Calculated properties

Formula  Symmetry  Case  Theory  Result
BiSbAlS4Br  Cm  -  r²SCAN+D3(BJ)  shortest bond length from Al to its first coordination sphere 2.374 Å; longest Al–neighbour distance in the first coordination sphere 2.511 Å
Y2Ag2Se3S  Cm, #8  P = 8 GPa  GGA-PBEsol  V/N 21.1 Å³ per atom